First-principles data

Q: What does r²SCAN+rVV10 give for the band of the scissor of NH2 bonded to Si (2 modes per cell) at the reacting site before the step N-H* + SiMe3(NMe2) → N-SiMe3* + HNMe2 on β-Si3N4(10-10) surface terminated with 4.5 NH2 and 4.5 NH per nm² (computational cell 1.3 nm² in area) (remark: such values missed their lab check in r2SCAN+rVV10)?
A: The ν̃_harm of the band's lowest-wavenumber component is 1585 cm⁻¹ and the maximum harmonic wavenumber among the band's modes is 1598 cm⁻¹.

Q: What does r²SCAN+rVV10 give for the band of the bend of OH bonded to Si (mixed with the Si-O stretch of OH bonded to Si; motion of the slab's own bonds; the lower in wavenumber of 2 such; 2 modes per cell) at the reacting site before the step Zn-O-H* + HfCl4 → Zn-O-HfCl3* + HCl (earlier: ZnMe2 binds at O-H and loses Me as CH4, then H2O replaces the grafted group's Me with OH, releasing CH4) on hydroxylated (101) face of α-cristobalite SiO2 with 4.9 OH nm⁻² present as single silanols (computational cell 1.6 nm² in area) (remark: such values missed their lab check in r2SCAN+rVV10)?
A: The ν̃_harm of the band's lowest-wavenumber component is 980 cm⁻¹, the maximum harmonic wavenumber among the band's modes is 996 cm⁻¹, the harmonic frequency ω seen with the IR field perpendicular to the surface plane is 981 cm⁻¹ and the harmonic IR band position for light polarized parallel to the surface is 989 cm⁻¹.

Task: estimate the r²SCAN+rVV10 result for the band of the rock of CH3 bonded to Al (the 2nd highest in wavenumber of 3 such; 4 modes per cell) at the reacting site after the step O-SiMe3* + Al2Me6 → O-Al2Me5* + SiMe4 (earlier: SiMe3(NMe2) binds at O-H and loses NMe2 as HNMe2) on hydroxylated α-Al2O3(0001), with 15.3 bridging OH per nm² (1.4 nm² cell) (remark: such values missed their lab check in r2SCAN+rVV10; the product may have lower forms).
Answer: ν̃_harm of the band's lowest-wavenumber component 717 cm⁻¹ and maximum harmonic wavenumber among the band's modes 747 cm⁻¹

Task: estimate the r²SCAN+rVV10 result for the band of the bend of OH bonded to two Hf (the higher in wavenumber of 2 such; 2 modes per cell) at the reacting site before the step O-H* + MoF6 → O-MoF5* + HF on hydroxyl-terminated monoclinic HfO2(-111) with 2.3 terminal and 2.3 bridged OH per nm² (computational cell 1.3 nm² in area) (remark: such values missed their lab check in r2SCAN+rVV10; other bonds also changed, which the equation doesn't show).
Answer: ν̃_harm of the band's lowest-wavenumber component 1079 cm⁻¹ and maximum harmonic wavenumber among the band's modes 1088 cm⁻¹

Task: estimate the r²SCAN+rVV10 result for the band of the bend of SiH bonded to three Si (the higher in wavenumber of 2 such; 2 modes per cell) at the reacting site after the step Ge2H6(g) → GeH3* + GeH3* (at two bonded surface atoms (bare Ge and bare Ge)) on H/Si(110) (H-capped everywhere but the reacting site) (computational cell 1.3 nm² in area) (remark: the product may have lower forms).
Answer: ν̃_harm of the band's lowest-wavenumber component 653 cm⁻¹ and maximum harmonic wavenumber among the band's modes 660 cm⁻¹

Q: What does r²SCAN+rVV10 give for the band of the rock of CH3 bonded to N (mixed with the rock of CH3 bonded to C; the higher in wavenumber of 2 such; 3 modes per cell) at the reacting site after the step N-H* + Hf(NEtMe)4 → N-Hf(NEtMe)3* + HNEtMe on AlN(10-10) with 1 ML NH2 atop surface Al and 1 ML H atop surface N (one per site) (computational cell 0.9 nm² in area) (remark: noisy force constants; the product may have lower forms)?
A: The ν̃_harm of the band's lowest-wavenumber component is 1215 cm⁻¹ and the maximum harmonic wavenumber among the band's modes is 1240 cm⁻¹.

Q: What does r²SCAN+rVV10 give for the band of the rock of CH3 bonded to Sn (the lower in wavenumber of 2 such; 2 modes per cell) at the reacting site after the step O-SnMe3* + H2O → O-SnMe2(OH)* + CH4 (earlier: SnMe4 binds at O-H and loses Me as CH4) on amorphous InGaZnO4 with 6.9 OH per nm² (1.2 nm² cell) (remark: such values missed their lab check in r2SCAN+rVV10; one small patch, and a learned potential made the glass; the product may have lower forms)?
A: The ν̃_harm of the band's lowest-wavenumber component is 746 cm⁻¹ and the maximum harmonic wavenumber among the band's modes is 761 cm⁻¹.

Task: estimate the r²SCAN+rVV10 result for the band of the bend of CH bonded to two C and Pt (mixed with the rock of CH3 bonded to Pt; the 6th highest in wavenumber of 6 such; 3 modes per cell) at the reacting site after the step Pt(MeCp)Me3 → C9H15Pt* + H* (Pt(MeCp)Me3 dissociates at a C-H bond of the ring's methyl) on Ir(111) surface with a (2×2) overlayer of O in fcc hollows at 0.25 ML coverage (computational cell 1.0 nm² in area) (remark: such values missed their lab check in r2SCAN+rVV10; the product may have lower forms).
Answer: ν̃_harm of the band's lowest-wavenumber component 821 cm⁻¹ and maximum harmonic wavenumber among the band's modes 861 cm⁻¹

Q: What does r²SCAN+rVV10 give for the band of the antisymmetric C-H stretch of CH3 bonded to Si (6 modes per cell) at the reacting site after the step SiMe3(NMe2) → SiMe3* + NMe2* on bare copper (110) substrate (computational cell 1.1 nm² in area) (remark: such values missed their lab check in r2SCAN+rVV10; the product may have lower forms)?
A: The ν̃_harm of the band's lowest-wavenumber component is 3056 cm⁻¹ and the maximum harmonic wavenumber among the band's modes is 3099 cm⁻¹.

Task: estimate the r²SCAN+rVV10 result for the band of the C-C stretch of CH3 bonded to C (2 modes per cell) at the reacting site before the step ZnEt* → Zn* + Et* (earlier: ZnEt2 dissociates at its bond to Et) on bare ruthenium (0001) substrate (computational cell 1.0 nm² in area) (remark: such values missed their lab check in r2SCAN+rVV10).
Answer: ν̃_harm of the band's lowest-wavenumber component 972 cm⁻¹ and maximum harmonic wavenumber among the band's modes 1002 cm⁻¹